DFT results

CoAl intermetallic [Pm-3m, #221], random distribution of aluminum vacancies, 6% of Al sites or 2.8 defects per 100 total sites, initial magnetic moments parallel
functional: DFT (PBEsol)
typical nearest-neighbor distance d(Al–Al): 2.79 angstrom
typical shortest Al–Co distance for each Al atom: 2.42 angstrom
typical nearest-neighbor distance d(Co–Co): 2.79 angstrom